W-Pd-Pt compound WPd₂Pt in Fmmm by MACE-MPA-0 (machine-learned potential) -> volume 15.3 Å³ per atom
BaMg₂As₂ (barium magnesium arsenide) in I4/mmm, (100)-oriented surface, 8.6 Å film by GGA-PBEsol -> ionization potential 3.75 eV
Rb2Pd3S4 in Fddd, (010) surface, 10.7 Å film by HSE -> work function 4.29 eV
V-Ni compound V₇Ni in I4/mmm, Mn_Ni defect, 1 in 4 by MACE-MPA-0 (machine-learned potential) -> substitution energy -0.34 eV
Hf-Ti-Ga-Al compound HfTiGa₄Al₆ in I4̄2m by GGA-PBEsol -> density of states within about 0.4 eV of the Fermi level 0.428 states/eV per atom, highest zone-centre vibration of the computed cell 336.6 cm⁻¹
L12 Fe₃Ga, Pd_Fe defect, 1 in 24 by MACE-MPA-0 (machine-learned potential) -> substitution energy -0.08 eV
Sr-Hg-Sn compound Sr₄HgSn₂ in R3̄m, Bi_Sn defect, 1 in 8 by PBEsol+D3(BJ) -> largest spin moment on one atom 0.015 μB
HMnNiO₃ in Cmc2₁, V_Ni× defect, 24-atom cell by r²SCAN -> mean outward shift of the defect site's first shell of neighbours 0.101 Å, largest shift of a host atom 0.461 Å
Ta-Ni compound Ta₂Ni₃ in P4/nmm, (100)-oriented surface, 4.7 Å film by HSEsol (remark: doubtful: it includes the strain energy of another functional's geometry) -> surface energy 3.39 J/m²
BaPdSi (barium palladium silicide) in P2₁3, (001)-oriented surface, 13.3 Å film by MS-B86bl -> work function 2.69 eV
CrIr3 in P63/mmc by r2SCAN+rVV10 -> volume 13.5 Å³ per atom
Rh-Ag-Zn compound Rh₂AgZn₃ in Cmmm, (010)-oriented surface, 12.7 Å film by vdW-DF3-opt1 -> density of states within about 0.2 eV of the Fermi level 0.327 states/eV per atom
L12 MnNi₃, Ti_Ni defect, 1 in 24 by r²SCAN (remark: doubtful) -> density of states within about 0.4 eV of the Fermi level 0.595 states/eV per atom, spin polarisation near the Fermi level -25.65 %, net spin moment of the cell 42.37 μB, largest spin moment on one atom 3.627 μB
α-ruthenium tetraphosphide, (010)-oriented surface, 4.7 Å film by r2SCAN+rVV10 -> electron affinity 5.07 eV
NaScIn₂Cl₆ (sodium scandium indium chloride) in R3, Cd_In defect (site 2 of 2), 1 in 8 by HSE -> substitution energy 1.16 eV
H₈CdCuO₄Cl₄ in P1̄ by DD-RSH-CAM -> computed gap between filled and empty levels 6.481 eV, largest spin moment on one atom 0.882 μB
Ti₂NbCo₄Ge₄ (titanium niobium cobalt germanide) in Immm by GGA-PBEsol -> volume 13.3 Å³ per atom
La2PdNiSb2 in P-6m2, (11-20) surface, 9.0 Å film by HSE -> electron affinity 3.45 eV
CsLiCl₂ (cesium lithium chloride) in P4/nmm, Se_Cl defect (6-fold site), 1 in 16 by PBEsol+D3(BJ) -> computed widest gap near the Fermi level 3.926 eV, computed gap between filled and empty levels 0.000 eV
NbNiGe (niobium nickel germanide) in I4/mmm by GGA-PBEsol -> bulk modulus 204 GPa
barite (barium sulfate), (100)-oriented surface, 4.4 Å film by vdW-DF3-opt1 -> ionization potential 6.76 eV
Cr-Cu compound CrCu₈ in I4/mmm, (001)-oriented surface, 3.6 Å film by HSE (remark: doubtful) -> spin polarisation near the Fermi level -39.45 %
V₆Ge₂P in P31m, Ge_V× defect (13-fold site), 27-atom cell by OFR2 -> density of states within about 0.4 eV of the Fermi level 0.828 states/eV per atom
Cd₂HgZn₃S₆ (cadmium mercury zinc sulfide) in P3m1, Sb_S defect (next to 1 Hg and 3 Zn), 1 in 18 by N12 (remark: doubtful: it includes the strain energy of another functional's geometry) -> substitution energy 2.40 eV